Calculated properties

transition-state theory on optB88-vdW//r²SCAN+rVV10 predicts that the reaction O-H* + MoF6 → O-MoF5* + HF at a full inhibitor layer of trimethoxy(propyl)silane (bound by Si(nPr)(OMe)3 + H* → SiC5H13O2* + CH4O; 2.8 per nm²), less one molecule per cell, on amorphous SiO2 surface bearing 4.1 OH groups per nm² (1.45 nm² periodic slab, gas held at 10 Pa) (remark: not checked against measurements; one patch of a glass that a learned potential made; the slab has a lower form; with estimated vibrations) has a lg(r_net / s⁻¹) per site, competing pathways excluded, T = 250 °C of -4.7, a lg(r_net / s⁻¹) per site, competing pathways excluded, T = 400 °C of -3.7 and a lg(r_net / s⁻¹) per site, competing pathways excluded, T = 550 °C of -3.1.
transition-state theory on HSE06-D3(BJ)//r²SCAN+rVV10 gives the reaction [C2H3O2]* + MoO2(acac)2 → acac* + [C2H3O2]MoO2(acac) (MoO2(acac)2 = bis(acetylacetonato)dioxomolybdenum) at a full inhibitor layer of acetic acid (bound by AcOH + NH2* → C2H3O2* + NH3; 4.3 per nm²), less one molecule per cell, on a-Si3N4 surface bearing 4.3 NH2 groups and 4.3 NH groups per nm² (1.16 nm² periodic slab, gas held at 10 Pa) (remark: not checked against measurements; a higher saddle may lie on the way; a structure isn't fully relaxed; crowded by its periodic images; from a constrained structure, not a true saddle; its edge-sharing tetrahedra may be unusually reactive; one patch of a glass that a learned potential made; the slab has a lower form; with estimated vibrations) a lg(r_net / s⁻¹) per site, competing pathways excluded, T = 150 °C of -34.5, a lg(r_net / s⁻¹) per site, competing pathways excluded, T = 250 °C of -28.7 and a lg(r_net / s⁻¹) per site, competing pathways excluded, T = 350 °C of -24.7.
transition-state theory on optB88-vdW//r²SCAN+rVV10 predicts that the reaction Hf(NMe2)4 → C8H23HfN4* + H* (by C-H scission; Hf(NMe2)4 = tetrakis(dimethylamido)hafnium) at a full inhibitor layer of hexafluoroacetylacetone (enol) (bound by Hhfac → C5HO2F6* + ½ H2; 2.5 per nm²) on clean Ru(0001) surface (1.57 nm² periodic slab, gas held at 10 Pa) (remark: not checked against measurements; a product has no bond to the surface, and might desorb; assumes that the H is carried off; the inhibitors move aside, over an unknown barrier; with estimated vibrations) has a lg(r_net / s⁻¹) per site, competing pathways excluded, T = 150 °C of -2.5, a lg(r_net / s⁻¹) per site, competing pathways excluded, T = 250 °C of -3.3 and a lg(r_net / s⁻¹) per site, competing pathways excluded, T = 350 °C of -3.8.
transition-state theory on r²SCAN+rVV10 predicts that the reaction OH* + ethanedithiol → C2H5S2* + H2O (ethanedithiol = 1,2-ethanedithiol) on amorphous HfO2 surface bearing 6.7 OH groups per nm² (1.19 nm² periodic slab, gas held at 10 Pa) (remark: this method missed its lab check on sticking probabilities; a lower path may exist; one patch of a glass that a learned potential made; the product isn't quite the equation's) has a lg(r_net / s⁻¹) per site, competing pathways excluded, T = 150 °C of 4.0, a lg(r_net / s⁻¹) per site, competing pathways excluded, T = 250 °C of 3.9, a lg(r_net / s⁻¹) per site, competing pathways excluded, T = 350 °C of 3.6 and a lg(r_net / s⁻¹) per site, competing pathways excluded, T = 450 °C of 3.2.
transition-state theory on r²SCAN+rVV10 gives the reaction ZrCl4 → ZrCl3* + Cl* at a full inhibitor layer of butanethiol (bound by BuSH → C4H9* + S* + ½ H2; 2.7 per nm²), less one molecule per cell, on clean W(110) surface (1.48 nm² periodic slab, gas held at 10 Pa) (remark: not checked against measurements; no saddle was found; the product can fall back, so it assumes a further step that takes 1 s; the products lie above the transition state; with estimated vibrations) a lg(r_net / s⁻¹) per site, competing pathways excluded, T = 150 °C of -1.6, a lg(r_net / s⁻¹) per site, competing pathways excluded, T = 250 °C of -1.3 and a lg(r_net / s⁻¹) per site, competing pathways excluded, T = 350 °C of -1.1.